formula; system; method; remark; result
reaction Ni(CH3C(CH2)CH3)Cl* → NiCl* + CH3C(CH2)CH3* on Al-terminated Ni2Al3(10-11); -; optB88-vdW//rev-vdW-DF2; this method puts whole depositions too far uphill; energy of reaction with all species adsorbed separately -0.47 eV
a-SiO2 with OH:Si = 1:6 (Si36O75H6 cell); reaction Si-O + CH3OH → Si-OCH3 + H-O of one molecule with one Si-O bond, one scissile bond of 1.63 Å selected for a low-lying transition state, with 4 O around the target Si and 2 Si around the leaving O, whose other bond is at 138° to it; r2SCAN on r2SCAN+rVV10 geometries; "the same calculation in r2SCAN+rVV10 missed its lab check on reaction energies; the glass is a bond-switching model"; Δ_rE relative to the infinitely separated molecule and glass, negative if exoergic -0.08 eV
SiH2I2* → SiH2I* + I* over Si-terminated Mo3Si(110) in the presence of 3.7 PF3 per nm²; slab cell with a surface area of 1.35 nm²; RPBE//rev-vdW-DF2; "not checked against measurements; the layer rearranges into a higher form than its reference, and a lower one may exist"; energy of reaction with all species adsorbed separately -0.94 eV
bond scission CH3CH2I(a) → C2H5(a) + I(a) on Mo(110) with an ethylbenzene adlayer of 1.7 molecules/nm²; 1.75 nm² cell, PhEt: ethylbenzene; r2SCAN+rVV10//rev-vdW-DF2; "not checked against measurements; the search may have missed a lower arrangement of the layer"; energy of reaction with all species adsorbed separately -2.29 eV
the reaction CHCHC* → CHC* + CH* on Ir(211) precovered with 5.5 O per nm²; 1.09 nm² cell; optB88-vdW//rev-vdW-DF2; not checked against measurements; energy of reaction with all species adsorbed separately -0.23 eV
NH* + O* → OH* + N* on an Hf/N-terminated HfN(100) slab; -; rev-vdW-DF2; not checked against measurements; energy of reaction with all species adsorbed separately 0.76 eV
AlH(CH3)2* → Al(CH3)2* + H* on Al/Co-terminated CoAl(110) with 6.6 preadsorbed CO per nm²; slab cell with a surface area of 0.91 nm²; RPBE//rev-vdW-DF2; this method puts whole depositions too far uphill; energy of reaction with all species adsorbed separately -0.62 eV
*CH2CH(CH2)O + *O → *CH2CH(CH)O + *OH on Rh(100); -; r2SCAN+rVV10//rev-vdW-DF2; not checked against measurements; energy of reaction with all species adsorbed separately 0.07 eV
α-cristobalite SiO2(101) surface with a single-silanol density of 4.9 nm⁻²; "reaction O-SiH2(NEt2)* + O3 → O-SiH2(NEtCHMe-OOOH)* (oxidant's insertion; following O-H* + SiH2(NEt2)2 → O-SiH2(NEt2)* + HNEt2; the grafted Si is bonded to one O of the surface), in-plane supercell area 1.63 nm²"; r2SCAN+rVV10; not checked against measurements; reaction energy relative to the separated reactants, product at the best site found -2.58 eV
amorphous Si2N2O with 1.7 × 10¹⁴ NH2/cm², 3.4 × 10¹⁴ OH/cm² and 3.4 × 10¹⁴ NH/cm²; etch step (*N)(*O)2Si(NH2) + HF(g) → (*N)(*O)2SiF + NH3(g) (HF replacing NH2, with a neighbouring group of the surface as the proton's relay), cleavage of the 1.71 Å bond of the Si initially coordinated by O at 1.63 and 1.64 Å and N at 1.71 and 1.72 Å, cell area 1.18 nm²; r2SCAN+rVV10; "not checked against measurements; its edge-sharing tetrahedra may be unusually reactive; one patch of a glass that a learned potential made; one site of one small amorphous model; the surface is metastable, as it has a lower form"; "reaction energy from separated reactants to separated products -0.91 eV; E(adsorbed products) − E(separated reactants) -1.29 eV; E_des of the gaseous product 0.38 eV"
reaction Zr(CH3CH(CH2)CH3)CpCl2* → Zr(CH3C(CH2)CH3)CpCl2* + H* on Al-terminated D023-ZrAl3(110); -; rev-vdW-DF2; "this method puts whole depositions too far uphill; a bond is so stretched that an adsorbate may be little more than its pieces"; energy of reaction with all species adsorbed separately 0.20 eV
reaction Al(Me-amd)(CH3)2* → Al(Me-amd)(CH3)* + CH3* on Al/Cu-terminated η2-CuAl(001) (axes b < c < a); Me-amd: N,N'-dimethylacetamidinate; rev-vdW-DF2; this method puts whole depositions too far uphill; energy of reaction with all species adsorbed separately -0.77 eV
Cl-terminated (-111) surface of monoclinic HfO2 with 9.2 Cl atoms per nm²; ligand transfer Cl* + Si(CH3)3(NMe2) → NMe2* + SiCl(CH3)3, which hands NMe2 to a top Hf atom (originally bonded to 4 O and 3 Cl), 1.31 nm² slab cell; RPBE//r2SCAN+rVV10; "not checked against measurements; a far lower form of the product probably exists; includes the strain of a crowded layer"; reaction energy to the adsorbed products, referenced to the separated reactants, excluding desorption 1.56 eV
unpassivated Pt(111) surface; reaction CoCp(CO)2 → Co(C5H5)(CO)* + CO* (dissociative adsorption), in-plane supercell area 1.07 nm²; r2SCAN+rVV10; "not checked against measurements; a structure isn't fully relaxed; its electronic state is in doubt"; ΔE_rxn from the separated reactants to the product -3.44 eV
amorphous BN with sp² bonding; reaction B-N + H2S → B-SH + H-N of one molecule with one B-N bond, one bond selected for low E_TS, r = 1.41 Å, CN(attacked B) = 3 N, CN(leaving N) = 3 B, θ(B–N–B) = 112° and 123° relative to the bond; r2SCAN on r2SCAN+rVV10 geometries; "the same calculation in r2SCAN+rVV10 missed its lab check on reaction energies; the glass is a bond-switching model; other bonds change too; the attacked bond doesn't fully break"; Δ_rE relative to the infinitely separated molecule and glass, negative if exoergic 0.57 eV
the reaction N2H4* → NH2NH* + H* on Ru(10-15) precovered with 8.9 O per nm²; 1.35 nm² cell; optB88-vdW//rev-vdW-DF2; "not checked against measurements; the layer rearranges into a higher form than its reference, and a lower one may exist; the search may have missed a lower arrangement of the layer"; energy of reaction with all species adsorbed separately 0.68 eV
otherwise H-covered 4H-SiC(0001) with bilayer steps; reaction CH3* + H* → CH4(g) (recombinative desorption) at an atom of a step's edge and a top atom bonded to it (C-CH3 and Si-H), 2.62 nm² cell; rev-vdW-DF2//r2SCAN+rVV10; not checked against measurements; ΔE_rxn (separated products) 1.74 eV